We ran PET-OMat-S (machine-learned potential) on IrCoCuAl (F-43m) and found that its E_f is -0.27 eV atom⁻¹. We ran GGA-PBEsol on VNb2TaO8 (Pm) and found that its cell volume per atom is 11.3 Å³ per atom. When sellaite (MgF2) (ε_biax = -2.4% in the (001) plane) is calculated with PBE+D3, the wavenumber of the lowest-lying optical phonon at the Brillouin zone centre (negative if imaginary) is 66.31 cm^-1. When Cs2AgTaS4 (Fddd) (ε_[001] = +2%, uniaxial) is calculated with GGA-PBEsol, the computed minimum direct band gap is 2.592 eV. We ran PBE+D3(BJ) on TiMoSe2S2 (P-6m2) and found that its cell volume per atom is 19.0 Å³ per atom. We ran GGA-PBEsol on CdZn2SeTe2 (Cm) (ε_biax = +2.4% in the (010) plane) and found that its m_e* is 0.06 mₑ. When FePt2Ni (P4/mmm) ([100]–[001] shear strain: +2.25%) is calculated with LDA, the magnetization M is 1.14 μ_B/atom. We ran LDA on MgGeSn4O6 (P4mm) (at 1.5 GPa) and found that its m_e* is 0.31 mₑ. When SiO2 (P6_222) (uniaxially strained by +2% along [0001], zero transverse strain) is calculated with HSE06@PBE, the computed band gap E_g is 7.42 eV. In experiments on unstrained SiO2 (α-quartz, P3121), the band gap is 8.9 eV. When wurtzite MgO is calculated with WC, the computed band gap E_g is 3.38 eV. Experiment gives MgO (Fm-3m) a band gap of 7.7 eV (approximate). When Pb2GeS3 (P-3m1) (+1.2% biaxial strain in the (0001) plane) is calculated with GGA-PBEsol, the cell volume per atom is 23.6 Å³ per atom. When VSi5C6 (P-4m2) (ε_[001] = +1.5%, uniaxial) is calculated with GGA-PBEsol, the length of lattice vector a is 3.083 Å, the c lattice constant is 13.42 Å, the density ρ is 3.429 g cm⁻³, the average distance from each atom to its closest neighbor is 1.897 Å, the smallest first-neighbour distance of carbon is 1.890 Å and the longest C bond length in the first coordination shell is 1.944 Å. When Ti2CN (R-3m) (ε_[1-100] = +1.2%, uniaxial) is calculated with GFN1-xTB (tight binding), the cell volume per atom is 9.6 Å³ per atom. We ran GGA-PBEsol on WSiC2 (P63mc) (-1.5% uniaxial strain along [0001]) and found that its computed band gap E_g is 0.00 eV. When CaPd2As2 (I4/mmm) (ε_biax = -3% in the (001) plane) is calculated with r²SCAN, the cell volume per atom is 18.4 Å³ per atom. We ran SCAN on fluorite-type PtSn2 and found that its electronic density of states near the Fermi level (within about 0.2 eV) is 0.289 states/eV per atom and its average Fermi velocity is 9.276 10⁵ m/s. When Ba2SrTi3O9 (P4/mmm) (ε_[100] = -3%, uniaxial) is calculated with GGA-PBEsol (remark: doubtful), the harmonic mean of the directional hole effective masses is 1.173 mₑ. When In2HfWO7 (Cm) is calculated with PET-OMat-S (machine-learned potential), the G_Hill is 29.30 GPa and the E_VRH is 80.34 GPa. We ran r²SCAN on Mn2As (P4/nmm) and found that its density ρ is 6.518 g cm⁻³, its average distance from each atom to its closest neighbor is 2.584 Å, its length of lattice vector a is 3.797 Å, its c lattice constant is 6.530 Å and its mean first-shell distance at the Mn site is 2.744 Å. Measurements on Mn2As (P4/nmm) find a = 3.78 Å (tetragonal, powder, 298 K, x-ray diffraction). When PbTi2SnO6 (P4mm) (-1.5% biaxial strain in the (110) plane) is calculated with r²SCAN, the length of lattice vector a is 5.406 Å, the c lattice constant is 4.469 Å, the density ρ is 6.584 g cm⁻³, the average distance from each atom to its closest neighbor is 1.967 Å, the smallest first-neighbour distance of titanium is 1.737 Å and the longest Ti bond length in the first coordination shell is 1.737 Å. When AuMnSi (F-43m) is calculated with GGA-PBE, the cell volume per atom is 18.0 Å³ per atom. When cubic SrCoO3 is calculated with GGA-PBEsol, the electronic density of states near the Fermi level (within about 0.2 eV) is 0.666 states/eV per atom, the near-E_F spin polarization is -75.35 % and the largest local magnetic moment (spin contribution) is 1.836 μ_B. Experiment gives it an ordered moment of 2.1 μB (cubic perovskite, polycrystal, for Co, electrochemical synthesis). When WTa3Se4Te4 (P3m1) is calculated with r²SCAN (remark: doubtful), the electronic density of states near the Fermi level (within about 0.4 eV) is 0.545 states/eV per atom. We ran GGA-PBEsol on Sr3PCl3 (Pm-3m) and found that its m_e* is 0.41 mₑ. We ran PBE+D3(BJ) on PTaBr8 (P2/m) and found that its mean bond length between the P site and its 6 nearest neighbours is 2.611 Å. When NaZn2 (Fd-3m) (P = 2.5 GPa) is calculated with GGA-PBE (remark: doubtful; without LO-TO splitting), the maximum zone-center phonon frequency (no LO-TO splitting) is 202 cm^-1. We ran GGA-PBEsol on Pb2HfNbO6 (P4/mmm) and found that its E_f is -2.34 eV atom⁻¹. We ran GGA-PBEsol on Hf3SnO8 (I-42m) and found that its harmonic mean of the directional hole effective masses is 1.447 mₑ. We ran HSEsol on an isolated sheet of ordered MnSe0.5Te0.5 and found that its largest local magnetic moment (spin contribution) is 2.746 μ_B. We ran LDA on rhombohedral graphite (C) (under biaxial strain of +2% in the (0001) plane, other dimensions fixed) and found that its energy relative to the unstrained structure is 23.87 meV/atom and its mean in-plane stress σ_∥ (positive = tensile) is 24.64 GPa. We ran LDA+SOC on TaReMo2P4 (Pmm2) and found that its electronic density of states near the Fermi level (within about 0.2 eV) is 0.395 states/eV per atom. When ScInO3 (R3c) is calculated with LDA, the computed band gap E_g is 2.85 eV.